crystal & space group & case & functional & remark & mean electron effective mass [electron masses] \\
\hline
InSbCl3I3 & P3 & - & r2SCAN+D3(BJ) & - & 0.73 \\
MnPO$_{3}$ & C2/m, monoclinic & - & DFT (PBE) & - & 2.21 \\
MgO & P42/mnm & +1% uniaxial strain along [001] & LAK & - & 0.38 \\
ordered GeZr$_{0.5}$Ti$_{0.5}$O$_{3}$ & I4mm, tetragonal & - & r2SCAN+rVV10 & - & 0.42 \\
ZrGeO$_{4}$ (zirconium germanate) & P4/nbm, tetragonal & - & DFT (PBE) & - & 1.08 \\
dolomite-type Mg$_{0.5}$Cd$_{0.5}$CO$_{3}$ & - & +5.4% shear strain between [1-100] and [0001] & PBE+D3(BJ) & - & 0.90 \\
ZnCl2 & R-3m & - & LDA+SOC & - & 0.34 \\
Zn4SSe2Te & P3m1 & +2.4% biaxial strain in the (0001) plane & DFT (PBE) & - & 0.10 \\
Ti$_{2}$SnBa$_{3}$O$_{9}$ & P4/mmm, tetragonal & at 15 GPa & GLLB-SC & - & 0.78 \\
alpha-quartz GeO2 & P3221 & +1.5% biaxial strain in the (11-20) plane & GLLB-SC & - & 0.48 \\
InCu$_{2}$ScO$_{4}$ & P-3m1, trigonal & -1% biaxial strain in the (0001) plane & DFT (PBE) & - & 0.49 \\
Al$_{3}$As$_{2}$Sb & I-4m2, tetragonal & - & DFT (PBE) & doubtful & 0.14 \\
ordered Sn$_{0.25}$Si$_{0.75}$O$_{2}$ & C2, monoclinic & at 6 GPa & DFT (PBEsol) & - & 0.55 \\
CdCaSSe & Pmm2, orthorhombic & - & revPBE & - & 0.24 \\
Pb$_{3}$F$_{5}$Br & Cmc2$_{1}$, orthorhombic & at 4.5 GPa & r2SCAN meta-GGA & doubtful & 0.95 \\
Janus SnSSe & P3m1, trigonal & -0.75% biaxial strain in the (0001) plane & PBE+D3(BJ) & - & 0.32 \\